Calculations on Na2In2SiS6 [Cc] (on the r2SCAN structure) with G0W0 from r2SCAN yield a calculated Eg (direct) of 4.17 eV. As measured, Na2In2SiS6 (Cc) has a band gap of 3.27 eV (monoclinic).
Calculations on antimonselite (Sb2Se3) (at the r2SCAN+rVV10 geometry) with PBE0 yield a calculated Eg of 1.95 eV. In the lab, it shows a band gap of 1.2 eV (orthorhombic, 0 K, approximate).